compound	space group	case	functional	atomic spin population (Voronoi partitioning) [electrons]
ordered Hf0.5Zr0.5O2	Pc, #7	C dopant on an O site neighboring a La dopant on a Zr site, polar orthorhombic phase, Hf and Zr in alternate (001) planes, charge 0, spin 1/2, on the O site with 1 Hf and 2 Zr at a mean 2.11 Å, about C1 symmetry, nucleus: La with 7 O at 2.33 to 2.97 Å and 1 C at 2.53 Å, part of the defect, 2.53 Å from the atom with the most spin	r2SCAN on HSE06 geometries	0.020